Compound  System  Functional  Remark  Result
clean RuAl(110) slab  surface Ru atom (bonded to H, 6 Al and 4 Ru, and to C and Hf of the adsorbate; 0.2 Å above the adsorbate-free surface's top heavy atom) beside reacted HfCp(NMe2)3 (split into C11H22HfN3 (on Al and Ru) and H (on Ru)), surface coverage 1.00 nm⁻²  r2SCAN ΔSCF on r2SCAN+rVV10 geometries  its lab check passed, but had no case like this; its calibration, in a metal, may not carry over; other products may be lower  Ru 3d5/2 core-level binding energy relative to EF (calibrated against one experimental peak) 279.40 eV
clean Ru(0001) surface  surface Ru atom (bonded to H and 9 Ru, and to C of the adsorbate; 0.2 Å above the adsorbate-free surface's top heavy atom) beside the adsorbed product of the step C5H5* → C5H4* + H* (earlier: Cp is adsorbed alone), surface coverage 0.99 nm⁻²  PBEsol ΔSCF on r2SCAN+rVV10 geometries  its lab check passed, but had no case like this; the product may have lower forms  Ru 3d5/2 core-level binding energy relative to EF (calibrated against one experimental peak) 279.85 eV; Ru 3d5/2 chemical shift referenced to the substrate's own Ru 3d5/2 line -0.14 eV